{"formula": "reaction RhCl(CO)2* → RhCl(CO)* + CO* on Si-terminated MnP-type RhSi(011) (axes b < a < c) precovered with 7.6 CH3 per nm²", "case": "lateral cell area: 1.58 nm²", "xc": "RPBE//rev-vdW-DF2", "remark": "the surface itself rearranges; the layer rearranges into a higher form than its reference, and a lower one may exist; the search may have missed a lower arrangement of the layer; the barrier may be far too high, as the top wasn't joined to the reactant; no saddle, as the path falls straight to the products; the reactant is unbound in this method, so this means little", "forward barrier on the proposed reaction coordinate, measured from the adsorbed reactant [eV]": 0.39}